{"compound": "amorphous-phase InGaZnO₄", "system": "Ga atom (bonded to 4 O; 2.27 Å from the defect) at interstitial H (charge -1; as a hydroxyl; nearest metals Ga at 2.3 Å, Ga at 2.4 Å, Ga at 2.7 Å, Zn at 2.7 Å and Zn at 2.7 Å)", "method": "r²SCAN", "remark": "not checked against measurements; a learned potential made the glass; the structure isn't a minimum in HSE06; it may ionize in a larger cell; metals trap two of the electrons, and in HSE06 such forms are almost never as stable as charge +1; includes a lasting rearrangement of the glass; without the cell's charged background, about 0.2 eV higher per unit of positive charge; with the core hole its sign may differ", "initial-state Ga 1s binding-energy shift (relative to its element's mean in the defect-free film) [eV]": 0.29, "initial-state Ga 1s binding-energy shift (relative to the same atom without the defect) [eV]": 0.12}